r²SCAN gives hexagonal elpasolite Cs2NaAlF6 in R-3m a F c-axis RMS displacement at 298 K of 0.121 Å and a u_rms of F perpendicular to c at 298 K of 0.121 Å.
r²SCAN predicts that NbB2 in I41/amd has a ρ(300 K) of 9.4 μΩ-cm. Experiment gives NbB2 (C32, hexagonal, P6/mmm) a resistivity of 12 μΩ cm.
r²SCAN gives In2GeS4 in C2/m an average volume per atom of 22.4 Å^3/atom.
r²SCAN+SOC predicts that electrons in Cs2In3 in I4/mmm (remark: The undoped crystal's own electrons and holes change the coefficient by 10 μV/K or more up to 10¹⁹ per cm³ at 300 K, up to 10¹⁹ at 600 K and up to 10²⁰ at 900 K, and the second set's often at heavier doping and lower temperature too. Those values hang on the gap, and on giving electrons and holes the same relaxation time. r2SCAN can close a real gap. HSE06 gives these bands a gap of 0.16 eV) has a Seebeck coefficient at 900 K and a carrier concentration of 1e+18 cm⁻³ of -75 μV/K, a Seebeck coefficient at 900 K and a carrier concentration of 1e+19 cm⁻³ of -79 μV/K, a Seebeck coefficient at 900 K and a carrier concentration of 1e+20 cm⁻³ of -94 μV/K and a Seebeck coefficient at 900 K and a carrier concentration of 1e+21 cm⁻³ of -57 μV/K.
r²SCAN+U predicts that GaMoO3 in C2/c (at 300 K) has a phonon thermal conductivity in the a direction inside one 100 nm grain of 8.4 W/m-K, a single-grain lattice thermal conductivity κl (b axis, 100 nm grain) of 6.2 W/m-K and a κL along c in a single 100 nm grain of 8.8 W/m-K.
r²SCAN gives SrGe2O5 in P-1 (at 300 K) a median heat-carrier MFP of 23 nm, a median heat-carrier speed of 3.3 km/s and a median τ of heat-carrying phonons of 6.2 ps.
r²SCAN+U gives orthorhombic SmCrO3 a 1D u_rms(Sm) at 298 K of 0.064 Å, a 1D u_rms(Cr) at 298 K of 0.053 Å and a 1D u_rms(O) at 298 K of 0.072 Å.
r²SCAN predicts that ordered BeTe0.5S0.5 in I-42d (300 K) has a third- to second-order force ratio F3/F2 in percent at classical thermal displacements of 16, a 100 × τ_4ph⁻¹/τ_total⁻¹ for heat-carrying modes of 3 and a percentage contribution of tunneling to thermal conductivity of 0.00.